crystal, symmetry, case, method, result
InRbCs2I4, "P2/m, no. 10", "neutral Vac(In) center, 32 atoms per supercell, pure elements as reference", PET-OMat-S (machine-learned potential), energy of formation 0.63 eV
perovskite InGdO3, -, "neutral Vac(Gd) center, 40-atom simulation cell", PBEsol, total spin moment per cell 46 μ_B; largest local spin magnetic moment μ_spin 6.857 μ_B
InSrBF6, "P1, no. 1", "two-dimensional (2D) nanosheet, thickness of 2 layers", TM, calculated bandgap 2.06 eV
(110)-oriented AlNiRuMn surface, "F-43m, no. 216", thickness t = 8.2 Å, PBEsol, E_surf 2.31 J/m²